{"formula": "monoclinic HfO2", "case": "point defect N_{i}, C1-symmetric defect with net charge +3", "xc": "RPBE at r2SCAN's lattice", "average N–O bond length over 2 bonds to the defect N [Å]": 1.289}